Calculated properties

[r2SCAN+rVV10] Cl6InK2Y (#225): magnetic moment per atom = 0.00 μB/atom
[r2SCAN] Ac3Ra (#221): formation energy per atom = 0.13 eV atom⁻¹
[Boltzmann equation in r2SCAN] LaOPZn (#156), temperature: 300, grain: 20: isotropic average of the lattice thermal conductivity tensor at 300 K (Boltzmann transport, r2SCAN meta-GGA) = 6.09 W m⁻¹ K⁻¹, lowest principal lattice thermal conductivity at 300 K from the phonon Boltzmann equation with r2SCAN force constants = 5.05 W m⁻¹ K⁻¹, lattice thermal conductivity anisotropy ratio κ_max/κ_min at 300 K (BTE, r2SCAN) = 1.31, mean relative phonon linewidth at 300 K (BTE, r2SCAN) = 2.3 %, fractional contribution of intermode tunnelling to κph at T = 300 K from the phonon Boltzmann equation in r2SCAN = 2 %, r2SCAN lattice thermal conductivity at 300 K for a grain size of 20 nm = 2.3 W m⁻¹ K⁻¹
[r2SCAN] Co3Nb3Ni17P6 (#160): rms electron velocity at the Fermi level = 1.19 10⁵ m/s
[r2SCAN, for the best-conducting or the mean polarisation] IrI4F2 (I4/mmm): lowest plasmon excitation energy (polarization-averaged or polarized along the best-conducting direction) = 4.41 eV
[r2SCAN] AlTc (#123): volume per atom = 14.0 A^3/atom
[PBEsol] FeNiP2 (#11), wavelength: 633, thickness: 10: CIE 1976 colour parameter b* = 4, CIE 1976 a,b chroma = 4, flat-surface solar absorptance = 51 %, visible light transmittance of a film 10 nm thick = 27 %, width of the hyperbolic energy window = 0.00 eV, ΔR between polarizations at 633 nm = 4 points
[r2SCAN] CuNi3O4 (#221): Debye average elastic wave velocity (vm) = 3.95 km/s, maximum speed of sound in any direction = 7.14 km/s, min. single-crystal sound speed (all directions) = 3.32 km/s, acoustic impedance Z (polycrystal) = 48.0 MRayl, amorphous limit of the lattice thermal conductivity at 300 K from the Cahill model = 1.40 W m⁻¹ K⁻¹
[r2SCAN+rVV10] tellurium(IV) oxide (TeO2) (#15), nonmagnetic calculation: theoretical density = 5.77 g/cc, cohesive energy = 3.84 eV atom⁻¹; vs observed: TeO2 (P41212): cohesive energy 3.57 eV per atom (heats of formation); TeO2 (tetragonal 422, P41212): density 5990 kg/m³
[r2SCAN] β2-F6Na2Th: theoretical density = 5.54 g/cc, signed distance to the hull of all other phases (positive above) = -34 meV per atom, cohesive energy = 5.32 eV atom⁻¹
[r2SCAN, from the optical spectrum] PbMo6S8 (R-3), wavelength: 555, thickness: 200: free-carrier plasma energy = 1.30 eV
[r2SCAN+rVV10] MgAl2Sb2Se4 (P-3m1), temperature: 300: c-axis lattice thermal conductivity at 300 K from the Boltzmann transport equation with r2SCAN = 0.58 W m⁻¹ K⁻¹
[r2SCAN] potassium tetraperoxovanadate(V) (K3V(O2)4) (#121): maximum thickness-extensional electromechanical coupling k_t² = 1.5 %, maximum longitudinal piezoelectric strain coefficient = 8.6 pC/N, piezoelectric coefficient e33 along the direction of its maximum = 0.27 C/m2, highest e31,f of a substrate-clamped film = 0.59 C/m2, highest longitudinal piezoelectric g constant = 104.0 mV m/N, hydrostatic piezoelectric charge coefficient = 0.0 pC/N
[PBE] Ba2CuN2 (#139): volume per atom = 21.8 A^3/atom
[r2SCAN] InLiMg2 (#123): volume per atom = 21.1 A^3/atom
[r2SCAN] HoInLiNd (#216) (remark: 4f levels left out): calculated E_gap = 0.00 eV
[r2SCAN] Sr2Cu2CoO2Se2 (I4/mmm) (remark: or more): maximum eigenvalue of the hole effective-mass tensor = 50 m_e
[r2SCAN] BaCu9P2 (#139), wavelength: 800, thickness: 10: CIE 1976 colour parameter b* = 10, CIE 1976 a,b chroma = 11, flat-surface solar absorptance = 33 %, visible light transmittance of a film 10 nm thick = 51 %, width of the hyperbolic energy window = 0.00 eV, ΔR between polarizations at 800 nm = 3 points
[r2SCAN+rVV10] IMn2Sb (#166): theoretical density = 5.77 g/cc, signed distance to the hull of all other phases (positive above) = 204 meV per atom, cohesive energy = 3.02 eV atom⁻¹
[r2SCAN+rVV10] AsBa2Cl (#15): largest Brillouin scattering figure of merit n⁷p²/ρv = 1669 10⁻⁹ m² s/kg, pressure coefficient of the mean refractive index = 43.02 10⁻³ per GPa, highest photoelastic stress coefficient = 20.72 per TPa, maximum acousto-optic figure of merit M2 for longitudinal waves = 74.39 10⁻¹⁵ s³/kg
[r2SCAN+rVV10] BrH4I3Sr4 (#156): theoretical density = 3.85 g/cc, signed distance to the hull of all other phases (positive above) = 150 meV per atom, cohesive energy = 3.21 eV atom⁻¹
[r2SCAN] Br5IIn2Pb2 (#1): m*_DOS,e = 0.831 m_e, electron effective mass in the lightest direction = 0.448 m_e, electron effective mass in the heaviest direction = 1.169 m_e, energy of the next band above the CBM at the same k-point, relative to the CBM = 0.30 eV, density of states effective mass of holes mdh = 1.612 m_e, mh* along the lightest direction = 0.511 m_e
[HSE06] YBeBO4 (I-4): calculated smallest direct gap = 7.64 eV
[Boltzmann equation in PET-MAD (on a structure that the potential relaxed and DFT didn't)] N2NaRe (#194), temperature: 300: Λ50 at 300 K (phonon BTE, MLIP) = 111.5 nm